Within MN15-L, orthorhombic Cd3MgS2Te2 (Pmm2, #25) (+1.6% equibiaxial strain in (100)) (remark: doubtful) is found to have a directional harmonic mean hole mass ⟨1/mh*⟩⁻¹ of 0.373 m0.
Within r²SCAN, rhombohedral Mg2Mn3S2Te3 (R3m, #160) is found to have an E_form of -0.92 eV atom⁻¹.
tetragonal Pb4SSe2Te (I-42m, #121) was studied in PET-MAD-S 1.6 (machine-learned potential), where its average volume per atom equals 40.4 Å^3/atom.
Hf3ZrS5Te3 (P3m1) was studied in LDA, where its DOS near EF (about ±0.4 eV) equals 0.284 states/eV per atom.
Au8Ag (I4/mmm) (-0.5% uniaxial strain along [110]) was studied in r²SCAN (remark: doubtful: the k-mesh, or the interpolation on it, may be too coarse), where its a-axis lattice constant equals 10.45 Å, its cell length c equals 2.904 Å, its average nearest-neighbour interatomic distance equals 2.847 Å, its shortest center-to-vertex distance in the Au coordination polyhedron equals 2.844 Å, its distance from Au to its farthest first-shell neighbor equals 2.904 Å and its average transverse strain equals 0.136 %.
tetragonal W3Pd2 (I4/mmm, #139) (+2% equibiaxial strain in (110)) was studied in HSE06 (remark: doubtful), where its strain energy Es equals 5.797 meV atom⁻¹.
orthorhombic OsCl4 (Cmmm, #65) (+2% (001) biaxial strain, out-of-plane dimension fixed) was studied in PET-OMat-S+D3(BJ) (machine-learned potential), where its strain energy Es equals 0.734 meV atom⁻¹ and its average in-plane stress (σxx + σyy)/2 (tensile > 0) equals 0.314 GPa.
tetragonal Ba2CaF6 (I4/mmm, #139) was studied in TASK, where its computed direct band gap equals 9.682 eV.
HfSnS4 (C2/m) was studied in BEEF-vdW, where its average volume per atom equals 25.1 Å^3/atom.
LuZn2SbO6 (R3) was studied in MACE-MPA-0 (machine-learned potential), where its bulk modulus K equals 60 GPa.
Within mBJ, monoclinic KTlO (C2/m, #12) (ε_[010] = -3.6%, uniaxial) is found to have an effective mass of electrons of 0.49 m0.
Within PBEsol, tetragonal Ru2RhAl3 (P4/mmm, #123) is found to have a DOS near EF (about ±0.2 eV) of 0.609 states/eV per atom.
Within r²SCAN, monoclinic Ir2Sb3N (P2_1, #4) is found to have an average volume per atom of 20.9 Å^3/atom.
Within SevenNet-0 (machine-learned potential), P4SiSe8 (F-43m) (remark: without LO-TO splitting) is found to have a highest-frequency Γ mode without LO–TO splitting of 387 1/cm.
trigonal Fe2Si (P-3m1, #164) (-1% equibiaxial strain in (0001)) was studied in r²SCAN, where its computed Eg equals 0.00 eV.
Within PET-OMat-S (machine-learned potential), trigonal Pt3Pd4Ge4 (P3m1, #156) is found to have an average volume per atom of 17.0 Å^3/atom.